Simulation summary

At the r²SCAN+rVV10 level, a (111) slab of Nb(S2)(P2S6) (Cmce) (top layer S, then 2 S) shows a γ_surf of 0.18 J m-2. At the r2SCAN level, ZrNiAl-type TbPdAl(10-10) surface (top layer Tb, then Pd) shows a γ_surf of 1.45 J m-2. At the r²SCAN+rVV10 level, AlH2P3O10·2H2O(100) surface (P2/c) (top layer H, then H and 2 O) shows a γ_surf of 0.26 J m-2. At the r²SCAN+rVV10 level, Ag3SbTe4(110) surface (C2/m) (top layer half a plane of Ag, then 2 Te) shows a γ_surf of 0.47 J m-2. According to r2SCAN, β-LaS2(201) surface (top layer S, then S and 2 S) has a γ_surf of 0.59 J m-2. At the r2SCAN level, LiPdGaF6(10-10) surface (P-31c) (top layer half a plane of Pd2F4, then LiGaF4) shows a γ_surf of 0.77 J m-2. According to r²SCAN+U, NbVO4(001) surface (C2/m) (top layer 2 O, then V) has a γ_surf of 0.82 J m-2. At the r2SCAN level, a (11-1) slab of petedunnite (CaZnSi2O6) (top layer CaO, then SiO) shows a γ_surf of 1.12 J m-2. At the r2SCAN level, NiAs-type AlP(10-10) surface (top layer P, then 2 Al) shows a γ_surf of 1.18 J m-2. According to r2SCAN, the (001) surface of K2Mn3S4 (P2/c) (ending in half a plane of K over Mn) has a γ_surf of 0.64 J m-2. According to r²SCAN+rVV10, Na3YBr6(10-1) surface (P2_1/c) (top layer Br, then Br, Br and Na) has a γ_surf of 0.39 J m-2. At the r2SCAN level, Y3Zn4Ga4(001) surface (Immm) (top layer Ga, then 2 Zn) shows a γ_surf of 1.45 J m-2. According to r2SCAN, Lu2BiO2(001) surface (I4/mmm) (top layer half a plane of Bi, then Lu) has a γ_surf of 0.98 J m-2. According to r2SCAN, the (001) surface of Ba2Ag2NiO2Se2 (I4/mmm) (ending in half a plane of Ag over Se) has a γ_surf of 0.81 J m-2. At the r2SCAN level, BaB2S4(010) surface (Cc) (top layer S, then Ba) shows a γ_surf of 0.21 J m-2. According to r²SCAN+U, CaMnF6(01-12) surface (R-3) (top layer F, then 2 F) has a γ_surf of 0.36 J m-2. At the r2SCAN level, RhAuIn4(101) surface (P4/mmm) (top layer In, then In and RhAu) shows a γ_surf of 0.80 J m-2. According to r²SCAN+U, NASICON-type MnTi4(PO4)6(0001) surface (top layer Ti, then 3 O) has a γ_surf of 0.86 J m-2. According to r2SCAN, triclinic Chevrel phase EuMo6S8(1-10) surface (top layer half a plane of S, then S) has a γ_surf of 0.56 J m-2. At the r2SCAN level, Ta4VMn5(110) surface (P4/mmm) (top layer Ta4VMn5, then Ta4VMn5) shows a γ_surf of 2.67 J m-2. According to r2SCAN, LaCuOS(100) surface (P4/nmm) (top layer LaCuOS, then LaCuOS) has a γ_surf of 0.83 J m-2. According to r2SCAN, the (100) surface of K2Y4Cu4Se9 (C2/m) (ending in half a plane of Se over K) has a γ_surf of 0.44 J m-2. At the r2SCAN level, Zn4P6ON12(100) surface (I-43m) (top layer half a plane of P, then 2 Zn) shows a γ_surf of 2.18 J m-2. At the r2SCAN level, the (011) surface of Ba2Cd(HPO4)2(H2PO4)2 (P21/c) (ending in BaHO2 over HO) shows a γ_surf of 0.43 J m-2. According to r2SCAN, EuCu4Al8(110) surface (I4/mmm) (top layer half a plane of EuCu2, then 2 Al) has a γ_surf of 1.41 J m-2. At the r2SCAN level, KO3(110) surface (I4/mcm) (top layer half a plane of K, then O) shows a γ_surf of 0.28 J m-2. According to r2SCAN, Nb4VS8(0001) surface (P6_3/mmc) (top layer half a plane of V, then 4 S) has a γ_surf of 0.74 J m-2. According to r2SCAN, ScNiB4(100) surface (Pbam) (top layer B, then ScNiB2) has a γ_surf of 3.06 J m-2. At the r2SCAN level, ordered NiGe0.5Si0.5(100) surface (P2_1/m) (top layer half a plane of Ni, then Si) shows a γ_surf of 2.13 J m-2. According to r2SCAN, ZnB2O4(010) surface (C2/c) (top layer 2 O, then Zn and 2 B) has a γ_surf of 0.96 J m-2. According to r2SCAN, TiGeO4(010) surface (Cmmm) (top layer O, then TiGeO2) has a γ_surf of 1.12 J m-2. At the r2SCAN level, RbCuPdF5(011) surface (Imma) (top layer half a plane of Cu, then RbF2) shows a γ_surf of 0.52 J m-2.